DFT results

[r²SCAN] ZrHg (Pm-3m), no spin: mass per unit volume = 11.29 g/cm^3, cohesive energy per atom = 3.29 eV/atom, electronic density of states at the Fermi level N(E_F) = 0.151 per eV per atom
[r²SCAN] KNa2Au3Se3 (P21/m): mass per unit volume = 6.30 g/cm^3, formation energy with respect to competing phases = 13 meV/atom, cohesive energy per atom = 3.08 eV/atom